[G0W0 from r2SCAN + r2SCAN relaxation energies] α-BeO, Si_Be center (remark: an unsure finite-size correction; the host's gap may be too narrow; not converged with the cell's size; not checked against measurements): (+2/0) defect level above the top of the valence band = 7.37 eV